First-principles data

Crystal & Symmetry & Theory & Result & experiment \\
\hline
Ba3CrSe5 & P63/mcm & r²SCAN+U & density 5.62 g/cm³; energy above competing phases 54 meV/atom & - \\
CdInPSe & R3m & r²SCAN+rVV10 & density 5.22 g/cm³; energy above competing phases 18 meV/atom; cohesive energy 3.08 eV/atom & - \\
Ba2 Ca1 F14 Rh1 V2 & C2/c & r²SCAN+U & density 4.66 g/cm³; energy above competing phases 56 meV/atom & - \\
Ru1 Tm1 & Pm$\bar{3}$m & r2SCAN & density 12.18 g/cm³; energy above competing phases -8 meV/atom; states at Fermi level 0.62 per eV per atom & - \\
Fe5Al6 & I4/mmm & r²SCAN+rVV10 & density 5.45 g/cm³; energy above competing phases 48 meV/atom; cohesive energy 4.47 eV/atom; states at Fermi level 0.36 per eV per atom & - \\
Ag1 Nd3 Se7 Si1 & P6$_{3}$ & r2SCAN & density 6.17 g/cm³; energy above competing phases -37 meV/atom & - \\
Co1 Fe5 Ga2 & P$\bar{4}$m2 & r2SCAN & density 8.29 g/cm³; energy above competing phases 55 meV/atom; cohesive energy 4.32 eV/atom; states at Fermi level 0.66 per eV per atom & - \\
γ-YPS & - & r2SCAN & density 4.05 g/cm³; energy above competing phases -22 meV/atom; cohesive energy 6.91 eV/atom & density 4.04 g/cm³ (γ, theoretical density) \\
Sr2CuAs2O8 & C2/m & r²SCAN+U & density 5.16 g/cm³; energy above competing phases 180 meV/atom & - \\
trirutile cobalt(II) antimonate & - & r2SCAN & density 6.53 g/cm³; energy above competing phases -67 meV/atom; cohesive energy 4.50 eV/atom & - \\
CaCu5-type YCu$_{5}$ & - & r2SCAN & density 7.75 g/cm³; energy above competing phases -34 meV/atom; cohesive energy 4.13 eV/atom; states at Fermi level 0.47 per eV per atom & - \\
Ga1 O3 Sm1 & Pnma & r²SCAN+rVV10 & density 7.87 g/cm³; energy above competing phases -4 meV/atom & - \\
zircon-type holmium(III) arsenate & - & r2SCAN & density 6.53 g/cm³; energy above competing phases -302 meV/atom & - \\
cubic barium zirconium oxide & Pm$\bar{3}$m & r²SCAN+rVV10 & density 6.23 g/cm³; energy above competing phases -54 meV/atom; cohesive energy 7.02 eV/atom & density 6.26 g/cm³ (cubic, theoretical (X-ray) density) \\
antiperovskite Sr$_{3}$GeO & Pnma & r²SCAN+rVV10 & density 4.58 g/cm³; energy above competing phases -22 meV/atom; cohesive energy 4.18 eV/atom & - \\
Pd5 Sb1 Tl1 & P4/mmm & r2SCAN & density 11.55 g/cm³; energy above competing phases -8 meV/atom; cohesive energy 3.96 eV/atom; states at Fermi level 0.17 per eV per atom & - \\